r2SCAN+rVV10 run on silver tetracyanoborate (space group P-43m, cubic), -1.6% biaxial strain in the (001) plane finished: strong-absorption onset (α = 10 μm⁻¹) = 4.654 eV, reflectance at 589 nm = 6.238 %, n at 589 nm = 1.666, imaginary refractive index (589 nm) = 0.000, n at 193 nm = 1.607, imaginary refractive index (193 nm) = 0.007
GW (G0W0 from HSE06) run on magnesium cadmium zinc selenide (MgCdZnSe3) (space group P6_3mc, hexagonal), at 6 GPa finished: strong-absorption onset (α = 10 μm⁻¹) = 4.281 eV, reflectance at 589 nm = 16.13 %, n at 589 nm = 2.343, imaginary refractive index (589 nm) = 0.000, n at 193 nm = 2.917, imaginary refractive index (193 nm) = 1.448
Hartree-Fock run on Na2CdBr4 (space group Cmmm) finished: strong-absorption onset (α = 10 μm⁻¹) = 11.42 eV, reflectance at 589 nm = 4.008 %, n at 589 nm = 1.501, imaginary refractive index (589 nm) = 0.000, n at 193 nm = 1.569, imaginary refractive index (193 nm) = 0.000
HSE06+D3 run on MgCdPb2O4 (space group Pmm2) (remark: doubtful: it relaxed to a cell whose proportions differ from the given one's by over 8%) finished: strong-absorption onset (α = 10 μm⁻¹) = 2.961 eV, reflectance at 589 nm = 14.66 %, n at 589 nm = 2.241, imaginary refractive index (589 nm) = 0.000, n at 193 nm = 2.107, imaginary refractive index (193 nm) = 1.019
PBEsol run on Rb2In2As2O (space group C2/m, monoclinic) finished: strong-absorption onset (α = 10 μm⁻¹) = 1.938 eV, reflectance at 589 nm = 34.70 %, n at 589 nm = 3.664, imaginary refractive index (589 nm) = 0.833, n at 193 nm = 1.105, imaginary refractive index (193 nm) = 1.787
HSE06 run on Ca3Ga3Sn2VO14 (space group P321, trigonal) finished: strong-absorption onset (α = 10 μm⁻¹) = 3.648 eV, reflectance at 589 nm = 11.80 %, n at 589 nm = 2.047, n at 193 nm = 2.047, imaginary refractive index (193 nm) = 0.695
r2SCAN run on Sn3PbO8 (space group Pm), +1% biaxial strain in the (001) plane finished: strong-absorption onset (α = 10 μm⁻¹) = 2.606 eV, reflectance at 589 nm = 18.13 %, n at 589 nm = 2.451, imaginary refractive index (589 nm) = 0.255, n at 193 nm = 1.952, imaginary refractive index (193 nm) = 0.660
PBEsol run on Zr2Pd2InP (space group I-42d), +2.25% biaxial strain in the (100) plane finished: strong-absorption onset (α = 10 μm⁻¹) = 1.162 eV, reflectance at 589 nm = 52.24 %, n at 589 nm = 4.642, imaginary refractive index (589 nm) = 2.654, n at 193 nm = 1.746, imaginary refractive index (193 nm) = 2.709
HSE06 run on potassium sodium yttrium chloride (K2NaYCl6) (space group R-3, rhombohedral), -3% biaxial strain in the (0001) plane finished: strong-absorption onset (α = 10 μm⁻¹) = 6.976 eV, reflectance at 589 nm = 5.745 %, n at 589 nm = 1.631, imaginary refractive index (589 nm) = 0.000, n at 193 nm = 2.001, imaginary refractive index (193 nm) = 0.000
HSE06 run on c-silicon finished: strong-absorption onset (α = 10 μm⁻¹) = 3.393 eV, reflectance at 589 nm = 31.21 %, n at 589 nm = 3.532, imaginary refractive index (589 nm) = 0.000, n at 193 nm = 1.407, imaginary refractive index (193 nm) = 3.053 [experiment: refractive index 3.42 (infrared)]
HSE06 run on Mg2Hg2Se3S (space group Pm, monoclinic) finished: strong-absorption onset (α = 10 μm⁻¹) = 2.795 eV, reflectance at 589 nm = 20.68 %, n at 589 nm = 2.636, imaginary refractive index (589 nm) = 0.270, n at 193 nm = 2.523, imaginary refractive index (193 nm) = 1.256
PBEsol run on yttrium gallium nitride (Y5Ga3N8) (space group C222, orthorhombic) finished: strong-absorption onset (α = 10 μm⁻¹) = 2.063 eV, reflectance at 589 nm = 33.23 %, n at 589 nm = 3.649, imaginary refractive index (589 nm) = 0.499, n at 193 nm = 2.559, imaginary refractive index (193 nm) = 1.633